WCo2Zn in P4/mmm by PBEsol -> calculated band gap 0.0 eV
Cs2KTiF6 in Fm-3m by vdW-DF-cx -> calculated band gap 0.0 eV